{"compound": "LuF3", "space_group": "R-3c", "system": "compare: structure", "method": "BEEF-vdW against the same structure", "energy above the lower-energy structure in the trial report (BEEF-vdW) [meV atom⁻¹]": -20}
{"compound": "B1 F1 O1", "space_group": "Pmc2₁, No. 26", "method": "r2SCAN+rVV10", "volume [Å³/atom]": 10.2}
{"compound": "Cr3 Cs1 O8", "space_group": "P3̄m1, No. 164", "method": "PBE+U", "maximum local magnetic moment [μB]": 2.32, "saturation magnetisation μ_0M_s [T]": 0.00, "min(E_non-FM) − E_FM [meV per magnetic atom]": -7}
{"compound": "Al1 K3 O8 V2", "space_group": "P3̄m1, No. 164", "method": "HSE06 hybrid DFT", "calculated E_gap [eV]": 4.91}
{"compound": "I2 Pt5 S4", "space_group": "Immm, No. 71", "method": "rev-vdW-DF2", "magnetic moment [μB/atom]": 0.00}
{"compound": "Ho2 Mn1 Ni1 O6", "space_group": "P2₁/c, No. 14", "method": "r2SCAN+U", "volumetric mass density [g cm⁻³]": 8.37, "energy relative to the most stable decomposition products [meV atom⁻¹]": -35}
{"compound": "Rh1 Sb1 Te3", "space_group": "Pnma, No. 62", "method": "GGA-PBE", "volumetric mass density [g cm⁻³]": 7.08, "energy relative to the most stable decomposition products [meV atom⁻¹]": 50, "atomization energy per atom [eV atom⁻¹]": 3.39}
{"compound": "Br7 S1 Ta3", "space_group": "Cm, No. 8", "method": "r2SCAN+rVV10", "volumetric mass density [g cm⁻³]": 6.85, "energy relative to the most stable decomposition products [meV atom⁻¹]": -26, "atomization energy per atom [eV atom⁻¹]": 4.59}